Calculated properties

| Compound | Symmetry | Theory | Result | observed |
|---|---|---|---|---|
| monoclinic OS$_{3}$Tl$_{2}$Y$_{2}$ | Pm | MACE-MPA-0 (machine-learned potential) | VRH shear modulus G 16.45 GPa; Young's modulus (Voigt–Reuss–Hill average) 41.88 GPa; Poisson's ratio (Voigt–Reuss–Hill average) 0.273; v$_{L}$ (polycrystal) 3.019 km/s; isotropic aggregate V$_{S}$ 1.688 km/s; elastic-constant Debye temperature T$_{D}$ 191.0 K | - |
| FePtPdNi | Pmmm | PET-OMat-S (machine-learned potential) | VRH shear modulus G 84.28 GPa; Young's modulus (Voigt–Reuss–Hill average) 210.8 GPa | - |
| rhombohedral C$_{7}$Ta$_{5}$W$_{2}$ | R$\bar{3}$m | PET-OMat-S (machine-learned potential) | VRH shear modulus G 167.6 GPa; Young's modulus (Voigt–Reuss–Hill average) 428.7 GPa; C11 539.5 GPa; C12 202.6 GPa; C13 227.4 GPa; C33 513.6 GPa | - |
| PdNi3Ge4 | Pm | PET-OMat-S (machine-learned potential) | VRH shear modulus G 48.38 GPa; Young's modulus (Voigt–Reuss–Hill average) 129.0 GPa; Poisson's ratio (Voigt–Reuss–Hill average) 0.334; v$_{L}$ (polycrystal) 4.845 km/s; isotropic aggregate V$_{S}$ 2.421 km/s; elastic-constant Debye temperature T$_{D}$ 332.3 K | - |
| zincblende CdSe | - | r2SCAN meta-GGA | VRH shear modulus G 15.10 GPa; Young's modulus (Voigt–Reuss–Hill average) 41.26 GPa; C11 62.78 GPa; C12 45.96 GPa; C44 22.32 GPa | CdSe (F-43m): Young's modulus = 53 GPa (film, on GaSb (211)B substrate, nanoindentation); CdSe (P63mc): shear modulus = 15 GPa (polycrystal, 298 K) |
| hexagonal diamond Si | - | EDIP (force field) | VRH shear modulus G 64.45 GPa; Young's modulus (Voigt–Reuss–Hill average) 159.3 GPa; relative energy E$_{rel}$ (reference: Ia$\bar{3}$ structure) -224.4 meV/atom; Poisson's ratio (Voigt–Reuss–Hill average) 0.236; theoretical Vickers hardness (H$_{v}$, empirical model) 9.732 GPa; v$_{L}$ (polycrystal) 8.946 km/s | Si (Fd-3m): shear modulus = 64 GPa (300 K), Young's modulus = 163 GPa, microindentation hardness = 1150 kgf/mm²; Si (amorphous): Poisson's ratio = 0.22 (298 K); Si (diamond structure, Fd-3m): longitudinal speed of sound = 8.433 km/s |
| BaPbZr2O6 | Amm2 | MACE-MPA-0+D3(BJ) (machine-learned potential) | VRH shear modulus G 70.57 GPa; Young's modulus (Voigt–Reuss–Hill average) 181.3 GPa | - |
| InGaPAs | R3m | DFT (PBE) | VRH shear modulus G 34.76 GPa; Young's modulus (Voigt–Reuss–Hill average) 87.24 GPa; C11 111.0 GPa; C12 36.07 GPa; C13 29.52 GPa | - |